Calculated properties

| crystal | symmetry | case | functional | IP [eV] |
|---|---|---|---|---|
| trigonal PdTl2F6 (10-10) surface | P-3m1 | 10.2 Å film | HISS | 8.42 |
| orthorhombic In2NAs (1 1 0) surface | Pmc21 | 10.1 Å film | BEEF-vdW | 5.21 |
| orthorhombic BaEr2NiO5 (1 0 0) surface | Immm | 3.7 Å film | DFT (PBEsol) | 3.56 |
| In6Ga2TeSe7 | - | Cd substituting for In (site 3 of 6) in a sheet, 1 in 12 | DFT (PBEsol) | 5.63 |